Calculated properties

We ran r²SCAN on Ca2Au2In (space group C2/c) and found that its ρ is 8.00 g cm⁻³, its cohesive energy (E_coh) is 3.44 eV atom⁻¹ and its total density of states (TDOS) at EF is 0.49 per eV per atom.
We ran r2SCAN+U on Li3Zn4Fe3O10 (space group Pm) and found that its ΔHf is -1.83 eV atom⁻¹.
When Th3O4NH (space group I-4m2) is calculated with r²SCAN, the theoretical direct band gap is 3.60 eV.
When Mn2Au5 (space group C2/m) is calculated with r²SCAN, the ρ is 15.42 g cm⁻³, the decomposition energy ΔEd (compound minus competing phases) is 7 meV per atom, the cohesive energy (E_coh) is 3.62 eV atom⁻¹ and the total density of states (TDOS) at EF is 0.25 per eV per atom.
When TiFeNi2 (space group P4/mmm) (kelvin: 600) is calculated with PBEsol+DMFT at 600 K, paramagnetic, the charge gap of the paramagnetic DMFT solution is 0.0 eV.
When K2CuIO6 (space group P-3m1) is calculated with r²SCAN, the magnetization M is 0.00 Bohr magnetons per atom.
We ran r²SCAN on Li3VS4 (space group Pmn2_1) and found that its ΔHf is -1.25 eV atom⁻¹.
We ran r2SCAN+rVV10 on In2CrAsTe3 (space group R3m) and found that its E_exf is 26.4 meV/Å².